DFT results

W(110), with half a layer of O in threefold hollows (2×1), surface W atom (bonded to O and 10 W, and to S of the adsorbate; 1.1 Å below the adsorbate-free surface's top heavy atom) beside the adsorbed product of the step H2S → SH* + H* (H2S dissociates at a bond to H), coverage 0.88 per nm²
functional: r²SCAN ΔSCF on r²SCAN+rVV10 geometries
remark: its lab check passed, but had no case like this; the product may have lower forms
W 4f7/2 core-level binding energy relative to EF (calibrated against one experimental peak): 31.58 eV
W 4f7/2 CLS relative to the substrate component: 0.19 eV
initial-state contribution to the W 4f7/2 core-level shift relative to the substrate peak: 0.32 eV
final-state term of ΔEB(W 4f7/2) relative to the substrate peak: -0.13 eV